First-principles data

Task: estimate the hybrid DFT (HSE06) result for BaCaSc2F10 (space group I4/mmm).
Answer: calculated direct band gap 8.59 eV and calculated SOC-corrected band gap 8.56 eV

Task: estimate the DFT (r2SCAN) result for Fe3Si (space group I4/mmm).
Answer: density of states at the Fermi level 0.41 per eV per atom

Task: estimate the DFT (r2SCAN) result for AgAu2Mg5 (space group Pbam).
Answer: unscreened Drude plasma energy 6.66 eV, smallest principal value of unscreened ħω_p 6.22 eV, energy of the lowest plasmon mode 9.04 eV, −ε1/ε2 at 633 nm 2.1, solar absorptance at zero transmittance 16 % and daylight transmittance of a 10 nm film 30 %

Task: estimate the DFT (r2SCAN) result for Al2CuSc (space group Cmcm).
Answer: ħω_p 3.29 eV, root mean square (RMS) electron velocity on the Fermi surface 3.83 ×10⁵ m/s, resistivity–mean free path product (ρλ) 20.1 ×10⁻¹⁶ Ω m², lowest free-carrier plasma energy 2.82 eV, maximum plasma frequency 3.72 eV and resistivity–mean free path product along the best axis 15.4 ×10⁻¹⁶ Ω m²

Q: What does DFT (r2SCAN) give for CaNi4P2Sb (space group P4/mmm)?
A: The volume-specific absorption cross-section σ_abs/V of a small sphere in H₂O (400–700 nm) is 21 μm²/μm³ and the volume-specific absorption cross-section σ_abs/V of a small sphere in H₂O (700–1350 nm) is 9.1 μm²/μm³.

Task: estimate the r2SCAN shifted to the HSE06 gap result for BaPdO(AsO4) (space group C2/c).
Answer: absorption threshold for vertical transitions at α = 10 μm⁻¹ 1.49 eV and photovoltaic efficiency limit of a 0.5 μm film from direct optical transitions 32.2 %

Q: What does DFT (r2SCAN) give for Cu3Ag (space group C2/m)?
A: The worst-axis ρ0λ is 8.22 ×10⁻¹⁶ Ω m².

Q: What does hybrid DFT (HSE06) give for Al2O6Sb (space group P42/mnm)?
A: The calculated bandgap Eg for a single spin orientation is 5.38 eV.